{"formula": "TaNbGa6", "sg": "P4/mmm", "case": "+3% (001) biaxial strain", "xc": "r2SCAN meta-GGA", "out-of-plane strain ε⊥ for the (001) orientation [%]": -1.290}
{"formula": "AgInCuSn", "sg": "Pm", "case": "-2.4% (001) biaxial strain", "xc": "DFT (PBEsol)", "remark": "doubtful", "out-of-plane strain ε⊥ for the (001) orientation [%]": 4.129}
{"formula": "HfTiO4", "sg": "I-4m2", "case": "-2.4% (001) biaxial strain", "xc": "DFT (PBEsol)", "out-of-plane strain ε⊥ for the (001) orientation [%]": 3.494}
{"formula": "Cu2ZnGeTe4", "sg": "I-4", "case": "-0.8% biaxial strain in the (001) plane", "xc": "r2SCAN meta-GGA", "out-of-plane strain ε⊥ for the (001) orientation [%]": 0.896}
{"formula": "HfZrGe2O8", "sg": "I-4", "case": "+2% biaxial strain in the (001) plane", "xc": "DFT (PBE)", "out-of-plane strain ε⊥ for the (001) orientation [%]": -1.621}
{"formula": "HfWTe8", "sg": "P422", "case": "-1.5% (001) biaxial strain", "xc": "DFT (PBE)", "out-of-plane strain ε⊥ for the (001) orientation [%]": 0.336}
{"formula": "EuCo2Si2", "sg": "I4/mmm", "case": "-2% (001) biaxial strain", "xc": "DFT (PBE)", "out-of-plane strain ε⊥ for the (001) orientation [%]": 2.028}
{"formula": "SnSi2", "sg": "I-4m2", "case": "-1.5% biaxial strain in the (001) plane", "xc": "DFT (PBEsol)", "out-of-plane strain ε⊥ for the (001) orientation [%]": 1.302}
{"formula": "InGaSe2", "sg": "P4/mmm", "case": "+3% (001) biaxial strain", "xc": "DFT (PBEsol)", "out-of-plane strain ε⊥ for the (001) orientation [%]": -2.576}
{"formula": "tetragonal SnO", "case": "+0.8% (001) biaxial strain", "xc": "PBE+D3(BJ)", "out-of-plane strain ε⊥ for the (001) orientation [%]": -0.532}
{"formula": "Ti4Nb3Al9", "sg": "P4/mmm", "case": "-1% (001) biaxial strain", "xc": "DFT (PBEsol)", "out-of-plane strain ε⊥ for the (001) orientation [%]": 0.885}
{"formula": "SrAg2Si2", "sg": "I4/mmm", "case": "+2% biaxial strain in the (001) plane", "xc": "DFT (PBEsol)", "out-of-plane strain ε⊥ for the (001) orientation [%]": -1.742}
{"formula": "Ba2TiSnO6", "sg": "P4/mmm", "case": "-1% (001) biaxial strain", "xc": "DFT (PBE)", "out-of-plane strain ε⊥ for the (001) orientation [%]": 0.727}
{"formula": "ScBa2NbO6", "sg": "P4/mmm", "case": "+0.8% biaxial strain in the (001) plane", "xc": "r2SCAN meta-GGA", "out-of-plane strain ε⊥ for the (001) orientation [%]": -0.483}
{"formula": "SiGe5N8", "sg": "I-4", "case": "-2% biaxial strain in the (001) plane", "xc": "DFT (PBE)", "out-of-plane strain ε⊥ for the (001) orientation [%]": 2.209}
{"formula": "MgTaNbO6", "sg": "P-42_1m", "case": "-1.2% (001) biaxial strain", "xc": "DFT (PBEsol)", "out-of-plane strain ε⊥ for the (001) orientation [%]": 0.799}